DFT results

ωB97X-D3(BJ) gives gaseous IrCl3(OH) (name: trichloro(hydroxo)iridium) a Hirshfeld charge on the Ir atom of 0.41 e, a least positive Hirshfeld charge on one Cl atom of -0.13 e, a most positive Hirshfeld charge on one Cl atom of -0.07 e, a Hirshfeld charge on the hydroxo ligand of -0.09 e, a Hirshfeld spin population on the Ir atom of 1.90 and a lowest Hirshfeld spin population on one Cl atom of 0.21.

ωB97X-D3(BJ) predicts that gaseous IrBr2⁻ (triplet, anion of: iridium dibromide) has a Hirshfeld charge on the Ir atom of -0.21 e, a Hirshfeld charge on each Br atom of -0.39 e, a Hirshfeld spin population on the Ir atom of 1.79 and a Hirshfeld spin population on each Br atom of 0.10.